Calculated properties

Al<sub>2</sub>Cu<sub>3</sub>NiHf<sub>2</sub>(11-20) surface (space group P3m1), d<sub>slab</sub> = 10.4 Å / vdW-DF / theoretical band gap 0.00 eV